{"compound": "La-Mg-Cu compound LaMgCu2", "space_group": "R-3m", "method": "r2SCAN", "formation energy per atom [eV atom⁻¹]": -0.15}
{"compound": "AlNNi3O3", "space_group": "Pm-3m", "method": "r2SCAN", "formation energy per atom [eV atom⁻¹]": -1.10}
{"compound": "Y-Fe-Al compound Y2Fe15Al2", "space_group": "R-3m", "method": "r2SCAN", "formation energy per atom [eV atom⁻¹]": -0.04}
{"compound": "zirconium niobium selenide Zr2Nb7Se", "space_group": "P4/mmm", "method": "r2SCAN+rVV10", "formation energy per atom [eV atom⁻¹]": -0.22}
{"compound": "Na2B3O", "space_group": "Cmmm", "method": "r2SCAN+rVV10", "formation energy per atom [eV atom⁻¹]": -0.73}
{"compound": "manganic oxide", "space_group": "C2/m", "method": "r2SCAN+U+rVV10", "formation energy per atom [eV atom⁻¹]": -1.81, "experiment": "Mn2O3 (cubic, Ia-3): formation enthalpy -959 kJ/mol, or -1.988 eV/atom"}
{"compound": "Cd(NH3)I2", "space_group": "R3m", "method": "optB86b-vdW", "formation energy per atom [eV atom⁻¹]": -0.41}
{"compound": "Cs2PdBi2", "space_group": "Cmcm", "method": "r2SCAN", "formation energy per atom [eV atom⁻¹]": -0.51}
{"compound": "lithium lanthanum arsenide Li3LaAs2", "space_group": "P-3m1", "method": "PBE", "formation energy per atom [eV atom⁻¹]": -1.03}
{"compound": "L12-ordered NiPt3", "method": "PBEsol", "formation energy per atom [eV atom⁻¹]": -0.06}
{"compound": "strontium hafnium nitride SrHfN2", "space_group": "I4_1/amd", "method": "HSE06", "formation energy per atom [eV atom⁻¹]": -1.18}
{"compound": "ClH3O", "space_group": "R3m", "method": "PBE", "formation energy per atom [eV atom⁻¹]": -0.90}
{"compound": "Hg3ITe", "space_group": "C2/m", "method": "rev-vdW-DF2", "formation energy per atom [eV atom⁻¹]": -0.10}
{"compound": "CsCl-type TlY", "method": "r2SCAN", "formation energy per atom [eV atom⁻¹]": -0.46}
{"compound": "Ni2O6TeZn", "space_group": "R3", "method": "r2SCAN", "formation energy per atom [eV atom⁻¹]": -1.27}
{"compound": "CoFeO(AsO4)", "space_group": "C2/c", "method": "r2SCAN+U", "formation energy per atom [eV atom⁻¹]": -1.50}
{"compound": "BaO8P2Re", "space_group": "C2/m", "method": "r2SCAN", "formation energy per atom [eV atom⁻¹]": -2.47}
{"compound": "RbAu", "space_group": "Cmcm", "method": "r2SCAN", "formation energy per atom [eV atom⁻¹]": -0.33}
{"compound": "lutetium osmium silicide LuOs2Si", "space_group": "R-3m", "method": "PBE", "formation energy per atom [eV atom⁻¹]": -0.43}
{"compound": "potassium manganese copper phosphide KMn3CuP3", "space_group": "Pmm2", "method": "r2SCAN", "formation energy per atom [eV atom⁻¹]": -0.53}
{"compound": "chromium rhodium oxide CrRhO3", "space_group": "R3c", "method": "r2SCAN+rVV10", "formation energy per atom [eV atom⁻¹]": -1.71}
{"compound": "Co-Ni compound Co4Ni", "space_group": "R-3m", "method": "r2SCAN", "formation energy per atom [eV atom⁻¹]": 0.02}
{"compound": "C15 CaAl2", "space_group": "Fd-3m", "method": "r2SCAN", "formation energy per atom [eV atom⁻¹]": -0.36, "experiment": "formation enthalpy -100 kJ/mol, or -0.346 eV/atom"}
{"compound": "potassium magnesium aluminum fluoride KMgAlF6", "space_group": "P4mm", "method": "r2SCAN", "formation energy per atom [eV atom⁻¹]": -3.67}